Task: estimate the r2SCAN+rVV10//rev-vdW-DF2 result for the reaction CH₃NH* → CH₃* + NH* on Ru/Si-terminated CsCl-type RuSi(110) (remark: not checked against measurements).
Answer: reaction energy (each species adsorbed separately) -0.08 eV

Task: estimate the harmonic transition-state theory on RPBE//rev-vdW-DF2 result for the reaction CNH2* → CNH* + H* on Si-terminated C54-TiSi2(111) (remark: the surface itself rearranges).
Answer: log10 of the backward rate constant in s⁻¹ (300 °C, per site at unit coverages) 6.9

Q: What does HSE06 on r2SCAN geometries give for an O atom (bonded to 1 In and 2 Ga; 2.46 Å from the defect) at an O vacancy (charge 0; the missing O was bonded to 2 In and 1 Ga; nearest metals In at 1.6 Å, Ga at 1.9 Å, In at 2.0 Å, Ga at 3.2 Å and Ga at 3.2 Å) in amorphous phase of In-Ga-Zn-O with 1:3:2 cation stoichiometry (remark: such values missed their lab check; a learned potential made the glass)?
A: The quadrupole coupling C_Q of ¹⁷O is 5.71 MHz.

Q: What does optB88-vdW//rev-vdW-DF2 give for the reaction Ni(PF3)4* → Ni(PF3)3* + PF3* on Ni/Si-terminated NiSi(111) precovered with 13.0 Si per nm² (1.54 nm² cell) (remark: the same calculation in rev-vdW-DF2 missed its lab check on clean surfaces' barriers; the surface itself rearranges; the search may have missed a lower arrangement of the layer)?
A: The activation barrier from the adsorbed reactant is 0.69 eV, the reverse activation barrier from the separately adsorbed products is 1.10 eV and the energy of the transition state relative to the gas-phase reactant is -0.08 eV.